DFT results

HSE06 hybrid DFT gives HfCoGa5 in P4/mmm a computed Eg of 0.00 eV.
HSE06 hybrid DFT gives BaSrCa4P2Bi2 in P4mm (P4mm order with 100% unlike pairs) a ρ of 3.871 g/cm^3 and a mean nearest-neighbor separation of 2.922 Å.